Simulation summary

According to r2SCAN, Co2CuNaO4 (space group P-1, No. 2) (remark: doubtful) has a directional harmonic mean hole mass ⟨1/m_h*⟩⁻¹ of 1.975 m₀.
At the PBE+U level, Mg3Zn2O5 (space group C2/m) (remark: doubtful) shows a directional harmonic mean hole mass ⟨1/m_h*⟩⁻¹ of 1.194 m₀.
At the r2SCAN level, a sheet of SnPtS2Se2 shows a directional harmonic mean hole mass ⟨1/m_h*⟩⁻¹ of 0.388 m₀.
At the RPBE level, ordered Mg0.5Zn0.5Sn0.5Si0.5O3 (space group R3, No. 146) shows a directional harmonic mean hole mass ⟨1/m_h*⟩⁻¹ of 3.175 m₀.
According to revTPSS, Sc3InAlN5 (space group Imm2) has a directional harmonic mean hole mass ⟨1/m_h*⟩⁻¹ of 0.464 m₀.
According to r2SCAN, Zn5S3SeTe (space group Imm2) (remark: doubtful) has a directional harmonic mean hole mass ⟨1/m_h*⟩⁻¹ of 0.492 m₀.
According to PBEsol, ordered K0.5Na0.5Ta0.5Nb0.5O3 (space group F-43m, No. 216) (remark: doubtful) has a directional harmonic mean hole mass ⟨1/m_h*⟩⁻¹ of 1.468 m₀.
According to r2SCAN, ordered CaI1.25Br0.75 (space group Cm, No. 8) has a directional harmonic mean hole mass ⟨1/m_h*⟩⁻¹ of 1.327 m₀ and a ΔE_mix vs. Pnnm CaBr2 and Pnnm CaI2 of 9.927 meV/atom.
According to LDA, SnGaInCd3O8 (space group Cm, No. 8) (remark: doubtful) has a directional harmonic mean hole mass ⟨1/m_h*⟩⁻¹ of 1.433 m₀.
According to PBEsol, ordered Sr0.5Ca0.5CO3 (space group R-3, No. 148) has a directional harmonic mean hole mass ⟨1/m_h*⟩⁻¹ of 2.511 m₀, a Voigt–Reuss–Hill shear modulus of 26.75 GPa, a VRH Young's modulus of 71.63 GPa, a max. Γ phonon freq. (computed cell) of 1431 cm^-1, a ΔE_mix vs. R-3c CaCO3 and R-3c SrCO3 of -3.245 meV/atom and a Voigt-Reuss-Hill Poisson ratio ν_VRH of 0.339.
At the PBE+D3(BJ) level, ordered W0.5Mo0.5S1.5Se0.5 (space group Cm, No. 8) shows a directional harmonic mean hole mass ⟨1/m_h*⟩⁻¹ of 0.720 m₀.
At the rSCAN level, InSc5N6 (space group C2/m, No. 12) shows a directional harmonic mean hole mass ⟨1/m_h*⟩⁻¹ of 0.413 m₀.
At the PBEsol level, ordered Cs2Na0.5Li0.5GaCl6 (space group R3m, No. 160) shows a directional harmonic mean hole mass ⟨1/m_h*⟩⁻¹ of 1.765 m₀ and a ΔE_mix vs. R-3m Cs2LiGaCl6 and R-3m Cs2NaGaCl6 of 0.214 meV/atom.
At the PBE+D3(BJ) level, β-GaS (space group P63/mmc, No. 194) shows a directional harmonic mean hole mass ⟨1/m_h*⟩⁻¹ of 0.408 m₀.
At the r2SCAN level, ordered Cd0.5Zn0.5Se0.375Te0.625 (space group Pm, No. 6) shows a directional harmonic mean hole mass ⟨1/m_h*⟩⁻¹ of 0.246 m₀.
At the PBE+D3(BJ) level, Sn3S4Se2 (space group Cm, No. 8) shows a directional harmonic mean hole mass ⟨1/m_h*⟩⁻¹ of 1.112 m₀.
According to LDA, a nanosheet of ZrHf2S6 (space group R-3, No. 148) (number of layers: 1) has a directional harmonic mean hole mass ⟨1/m_h*⟩⁻¹ of 0.225 m₀.
According to PBEsol, ReRbN2F2 (space group C2/c, No. 15) (remark: doubtful) has a directional harmonic mean hole mass ⟨1/m_h*⟩⁻¹ of 0.526 m₀.
According to optB88-vdW, GaInSc4Y6N12 (space group C2/m, No. 12) has a directional harmonic mean hole mass ⟨1/m_h*⟩⁻¹ of 0.424 m₀.
At the r2SCAN level, Bi3Ca8SbO2 (space group Amm2, No. 38) shows a directional harmonic mean hole mass ⟨1/m_h*⟩⁻¹ of 0.242 m₀ and a ΔE_mix vs. I4/mmm Ca4Sb2O and I4/mmm Ca4Bi2O of 0.170 meV/atom.
According to r2SCAN, Mg4AsCl5 (space group P-62m, No. 189) (remark: doubtful) has a directional harmonic mean hole mass ⟨1/m_h*⟩⁻¹ of 4.399 m₀.
According to PBE+D3, Li3AlGa2O6 (space group C2/m) (remark: doubtful) has a directional harmonic mean hole mass ⟨1/m_h*⟩⁻¹ of 0.827 m₀.
At the LDA level, a nanosheet of alpha-GeS (2 monolayers) (remark: doubtful) shows a directional harmonic mean hole mass ⟨1/m_h*⟩⁻¹ of 1.379 m₀.
According to r2SCAN, Li2HCl (space group R-3m) (remark: doubtful) has a directional harmonic mean hole mass ⟨1/m_h*⟩⁻¹ of 0.863 m₀.